Calculated properties

Task: estimate the r²SCAN ΔSCF on r²SCAN+rVV10 geometries result for a surface In atom (bonded to 5 O, and to N of the adsorbate; 1.6 Å below the adsorbate-free surface's top heavy atom) beside the adsorbed product of the step O-H* + SiH(NMe2)3 → O-SiH(NMe2)2* + HNMe2 on hydroxylated bixbyite In2O3(111), with 3.4 bridging OH per nm² (coverage 0.56 per nm²) (remark: its lab check passed, but had no case like this; its calibration, in a metal, may not carry over; the product may have lower forms).
Answer: E_B(In 3d5/2) (adsorbate-free surface E_vac = 0, calibrated to one experimental line) 448.50 eV

Q: What does r²SCAN ΔSCF on r²SCAN+rVV10 geometries give for a surface In atom (bonded to 3 P, and to O of the adsorbate; 2.5 Å below the adsorbate-free surface's top heavy atom) beside intact adsorbed O2 on clean InP(110) surface (coverage 0.68 per nm²) (remark: its lab check passed, but had no case like this; its calibration, in a metal, may not carry over; a bond of the surface opens)?
A: The E_B(In 3d5/2) (adsorbate-free surface E_vac = 0, calibrated to one experimental line) is 449.37 eV.